{"formula": "a Si vacancy near the interface of SiO2 on Si(001) (model 3)", "case": "0.5 Å into the Si from interface 1, at a site bonded to 4 Si, Fermi level at the VBM of Si, against Si", "xc": "HSE06", "remark": "one site in one model; not checked against measurements", "formation energy (charge -1) [eV]": 2.55}
{"formula": "V_Ga near the SiO2/(1-100)-oriented GaN interface", "case": "0.6 Å into the GaN from interface 2, at a site bonded to 3 N + 1 O, Fermi level at the VBM of GaN, against α-Ga", "xc": "r²SCAN", "remark": "one site in one model; includes a wider rearrangement of the stack; not converged with the cell's size; not checked against measurements", "formation energy (charge +3) [eV]": 3.24, "formation energy (charge 0) [eV]": 5.62, "formation energy (charge -1) [eV]": 8.37}
{"formula": "As on Ga's site near the interface of HfO2 on GaAs(110)", "case": "1.1 Å into the GaAs from interface 2, the lower (110) face of GaAs against HfO2, at a site bonded to 3 As + 1 O, Fermi level at the VBM of GaAs, against grey As and α-Ga", "xc": "HISS", "remark": "one site in one model; a hybrid's energy for a metal is a doubtful reference; not checked against measurements", "formation energy (charge +2) [eV]": 1.94, "formation energy (charge +1) [eV]": 2.33, "formation energy (charge 0) [eV]": 2.31}
{"formula": "adsorbed SiH3 on CoSi(100) (mixed Co/Si termination, 13.7 Si/nm² preadsorbed)", "case": "supercell area of 1.17 nm²", "xc": "optB88-vdW//rev-vdW-DF2", "remark": "the same calculation in rev-vdW-DF2 missed its lab check on clean surfaces", "formation energy (against SiH4(g) and H2(g)) [eV]": -0.82, "change in adsorption energy from the clean surface (positive if weaker) [eV]": 0.20}
{"formula": "C_i near the interface of nitrided SiO2 with polar-face 4H-SiC", "case": "0.6 Å into the amorphous SiO2 from interface 2, the C face, (000-1), of 4H-SiC against nitrided SiO2, bonded to 1 C + 3 Si at charge +2, bonded to 1 C + 2 Si at charge -4, Fermi level at the VBM of 4H-SiC, against graphite", "xc": "HSE06", "remark": "one site in one model; includes a wider rearrangement of the stack; its rebonding leaves an atom further out short of a bond; the defect moves or rebonds away from this site; not converged with the cell's size; not checked against measurements", "formation energy (charge -3) [eV]": 12.55, "formation energy (charge -4) [eV]": 16.87}
{"formula": "SiHCl2 adsorbed on Si-terminated IrSi(011) (b < a < c) precovered with 7.6 Si nm⁻²", "case": "supercell area of 1.57 nm²", "xc": "RPBE//rev-vdW-DF2", "remark": "the same calculation in rev-vdW-DF2 missed its lab check on clean surfaces; a pose with a barely broken bond is lower; an adsorbed state may be short-lived", "formation energy (against HCl(g), SiH4(g) and H2(g)) [eV]": -1.65, "change in adsorption energy from the clean surface (positive if weaker) [eV]": 0.65}
{"formula": "atomic Ni adsorbed on Si-terminated NiSi2(111) precovered with 15.6 Ni per nm²", "case": "1.15 nm² cell", "xc": "r2SCAN+rVV10//rev-vdW-DF2", "remark": "the same calculation in rev-vdW-DF2 missed its lab check on clean surfaces", "formation energy (against Ni(s)) [eV]": 0.75, "change in adsorption energy from the clean surface (positive if weaker) [eV]": 1.03}
{"formula": "near-interfacial C_i defect in the Al2O3-on-4H-SiC(0001) structure", "case": "0.6 Å into the amorphous Al2O3 from interface 2, the C face, (000-1), of 4H-SiC against Al2O3, bonded to 1 C + 1 O at charge +2, bonded to 1 Al + 1 C + 1 O at charge -4, Fermi level at the VBM of 4H-SiC, against graphite", "xc": "HSE06", "remark": "one site in one model; includes a wider rearrangement of the stack; not checked against measurements", "formation energy (charge 0) [eV]": -0.18, "formation energy (charge -1) [eV]": 2.81}
{"formula": "SiH3SiH2SiH2 adsorbed on Si-terminated MnP-type RhSi(011) (axes b < a < c) precovered with 8.8 Cl per nm²", "case": "1.58 nm² cell", "xc": "rev-vdW-DF2", "remark": "this method missed its lab check on clean surfaces", "formation energy (against SiH4(g) and H2(g)) [eV]": -1.69, "change in adsorption energy from the clean surface (positive if weaker) [eV]": 0.16}
{"formula": "CH3CHC/Ir(100) adsorption system", "xc": "rev-vdW-DF2", "remark": "this method missed its lab check", "formation energy (against CH4(g) and H2(g)) [eV]": 1.74}
{"formula": "indium substituting for aluminum near the interface of amorphous Al2O3 on amorphous InGaZnO4", "case": "2.0 Å into the amorphous Al2O3 from interface 2, at a site bonded to 4 O, Fermi level at the VBM of amorphous InGaZnO4, against tetragonal In and fcc Al", "xc": "HISS", "remark": "one site in one model; a hybrid's energy for a metal is a doubtful reference; not checked against measurements", "formation energy (charge 0) [eV]": 5.19}
{"formula": "CH3NC(CH2)N adsorbed on the Al-terminated NiAl(100) surface", "xc": "RPBE//rev-vdW-DF2", "remark": "the same calculation in rev-vdW-DF2 missed its lab check", "formation energy (against CH4(g), NH3(g) and H2(g)) [eV]": 2.57}
{"formula": "near-interface H interstitial in GeO2/Ge(111)", "case": "1.2 Å into the amorphous GeO2 from interface 1, bonded to 1 O at charge +1, bonded to 1 O at charge -1, Fermi level at the VBM of Ge, against H2 molecules", "xc": "HISS", "remark": "one site in one model; not checked against measurements", "formation energy (charge +1) [eV]": -0.29}
{"formula": "amorphous In2O3 containing an F_i defect", "case": "site where it relaxes to a fluoride ion in the -1 charge state, d(F–In) = 2.21, 2.22, 2.44 Å, E_F = E_C, μ_F = ½E(F2)", "xc": "HISS", "remark": "a learned potential made the glass; not checked against measurements; one site in one model", "formation energy (charge -1) [eV]": -3.63}
{"formula": "Ge on Si's site near the interface of SiO2 on Si0.75Ge0.25(001) strained to Si", "case": "2.2 Å into the amorphous SiO2 from interface 1, at a site bonded to 4 O, Fermi level at the VBM of Si0.75Ge0.25, against Ge and Si", "xc": "HSE06", "remark": "one site in one model; not checked against measurements", "formation energy (charge 0) [eV]": 3.69}
{"formula": "CHCN on the Co/Si-terminated (110) surface of CoSi2", "xc": "rev-vdW-DF2", "remark": "this method missed its lab check", "formation energy (against CH4(g), NH3(g) and H2(g)) [eV]": 3.13}
{"formula": "Al(CH3CH(CH2)CH3)(iPr-amd) adsorbed on Al/Cu-terminated θ-CuAl2(101)", "case": "iPr-amd: N,N'-diisopropylacetamidinate", "xc": "r2SCAN+rVV10//rev-vdW-DF2", "remark": "the same calculation in rev-vdW-DF2 missed its lab check", "formation energy (against Al(s), CH4(g), NH3(g) and H2(g)) [eV]": 7.62}
{"formula": "nitrogen substituting for oxygen near the interface of amorphous Al2O3 on amorphous In3GaZn2O8", "case": "2.4 Å into the amorphous In3GaZn2O8 from interface 1, at a site bonded to 2 Ga + 1 Zn, Fermi level at the VBM of amorphous In3GaZn2O8, against N2 molecules and O2 molecules", "xc": "r²SCAN", "remark": "one site in one model; includes a wider rearrangement of the stack; not converged with the cell's size; its depth differs with its charge; not checked against measurements", "formation energy (charge +5) [eV]": -0.18}
{"formula": "NH2 on ruthenium(10-15) with a Me-amd precoverage of 2.4 per nm²", "case": "1.69 nm² cell, Me-amd: N,N'-dimethylacetamidinate", "xc": "r2SCAN+rVV10//rev-vdW-DF2", "remark": "the same calculation in rev-vdW-DF2 missed its lab check on clean surfaces", "formation energy (against NH3(g) and H2(g)) [eV]": -0.89}
{"formula": "Co(CO)2 adsorbed on Al/Co-terminated CoAl(110) precovered with 13.2 Al per nm²", "case": "0.91 nm² cell", "xc": "RPBE//rev-vdW-DF2", "remark": "the same calculation in rev-vdW-DF2 missed its lab check on clean surfaces", "formation energy (against Co(s), CH4(g), H2O(g) and H2(g)) [eV]": 2.25}
{"formula": "cyclo-CH2CH2CH2CH2CH adsorbed on Rh(100)", "xc": "r2SCAN+rVV10//rev-vdW-DF2", "remark": "the same calculation in rev-vdW-DF2 missed its lab check; some starts fell apart, so it may be short-lived", "formation energy (against CH4(g) and H2(g)) [eV]": 3.49}
{"formula": "vacant O site near the boundary between HfO2 and GaN(0001)", "case": "3.3 Å into amorphous HfO2 from interface 1 (Ga face, (0001), of GaN), site bonded to 4 Hf, E_F at the GaN VBM, relative to O2 molecules", "xc": "HSE06", "remark": "one site in one model; not checked against measurements", "formation energy (charge +1) [eV]": 3.52, "formation energy (charge -1) [eV]": 10.35}
{"formula": "CF2C(O)CHC(CF)O adsorbed on Al/Cu-terminated η2-CuAl(001) (axes b < c < a)", "xc": "optB88-vdW//rev-vdW-DF2", "remark": "the same calculation in rev-vdW-DF2 missed its lab check", "formation energy (against H2O(g), CH4(g), HF(g) and H2(g)) [eV]": 6.67}
{"formula": "tungsten substituting for gallium near the interface of amorphous Al2O3 on amorphous InGa3Zn2O8", "case": "0.6 Å into the amorphous InGa3Zn2O8 from interface 1, at a site bonded to 4 O, Fermi level at the VBM of amorphous InGa3Zn2O8, against bcc W and α-Ga", "xc": "HISS", "remark": "one site in one model; includes a wider rearrangement of the stack; a hybrid's energy for a metal is a doubtful reference; not checked against measurements", "formation energy (charge +1) [eV]": -2.26}